Calculated properties

Within DFT (PBEsol), orthorhombic NiPtCuAl<sub>3</sub> [#25] is found to have a ρ<sub>calc</sub> of 6.957 g/cm3, an average distance from each atom to its closest neighbor of 2.460 Å, an a of 4.194 Å, a lattice parameter b of 4.204 Å, a unit cell dimension c of 5.391 Å and an average distance from the Ni site to its 10 nearest neighbors of 2.726 Å.
Sc3InN4 [Pm-3m] (-1% biaxial strain in the (001) plane) was studied in DFT-LDA, where its strain energy equals 3.236 meV per atom and its mean in-plane stress σ<sub>∥</sub> (positive = tensile) equals -4.711 GPa.
Within DFT (r2SCAN), SrMg2Hg2 [I4/mmm] is found to have a formation enthalpy of -0.40 eV per atom.
monoclinic C<sub>4</sub>H<sub>4</sub>N<sub>6</sub>S<sub>2</sub> [#15] was studied in vdW-DF2, where its computed band gap equals 2.96 eV.
Within r2SCAN+rVV10, TiMo3S2Te6 [P3m1] (at 3 GPa) is found to have a mean density of states in a window of roughly ±0.4 eV centred on E<sub>F</sub> of 0.288 states/eV per atom.
monoclinic Pb<sub>3</sub>Sn<sub>2</sub>HgTe<sub>6</sub> [#12] was studied in DFT (PBEsol), where its average distance from the Te site to its 6 nearest neighbors equals 3.159 Å.
Within DFT (r2SCAN), rhombohedral Hf<sub>2</sub>Mn<sub>3</sub>Ga [#166] (P = 20 GPa) is found to have a mean density of states in a window of roughly ±0.2 eV centred on E<sub>F</sub> of 0.721 states/eV per atom.
cubic HfPdAgAl [#216] was studied in DFT (PBEsol), where its lowest q = 0 optical phonon frequency ν<sub>opt</sub> (minus sign if imaginary) equals 99.92 cm^-1.